Simulation summary

ZrTi₂VN₄ (space group R3m) / r2SCAN meta-GGA / near-Fermi-level density of states (DOS, window half-width ≈ 0.2 eV) 0.496 states/eV per atom
CaBiAlO₄ (space group C2/m) / HSE06+BSE / E_b (lowest direct exciton) 0.636 eV / lowest dipole-allowed exciton energy 4.398 eV / refractive index at 589 nm including excitonic effects 2.042
CdZnSeTe (space group R3m) / r2SCAN meta-GGA (remark: without LO-TO splitting) / highest optical phonon frequency at Γ 182 cm⁻¹
Cd₂GeSiN₄ (space group I4̄) / TASK / directionally averaged hole effective mass (harmonic mean) 1.068 m_0
Zr3Ir2NiZnAl2 (space group Amm2), on the lattice of Ti3Ir2NiZnAl2 / r2SCAN+SOC / near-Fermi-level density of states (DOS, window half-width ≈ 0.2 eV) 0.444 states/eV per atom
BaZrAs₂O₈ (space group C2/m) / DFT (PBEsol) (remark: without LO-TO splitting) / highest optical phonon frequency at Γ 927 cm⁻¹
BaSrAlTaO₆ (space group F4̄3m) / DFT-LDA / calculated energy gap 3.64 eV
La₄Ni₃PtZn₂ (space group Cm) / DFT (PBEsol) / average distance d_avg from Ni to the 10 nearest atoms 2.862 Å / average distance d_avg from Pt to the 10 nearest atoms 2.906 Å
Ti₅Pt₃ (space group Im3̄m) / HSE06 hybrid DFT / near-Fermi-level density of states (DOS, window half-width ≈ 0.2 eV) 0.649 states/eV per atom
MgPb₂SnSeS₃ (space group Pm) / MACE-MPA-0 (machine-learned potential) / heat of formation -0.67 eV per atom
Ti₅Si (space group Cmmm) / HSE06 hybrid DFT (remark: without LO-TO splitting) / highest optical phonon frequency at Γ 337 cm⁻¹
Pt6InGe (space group P4/mmm) / DFT (PBEsol) / lowest zone-centre optic mode frequency (negative when imaginary) 67.70 cm⁻¹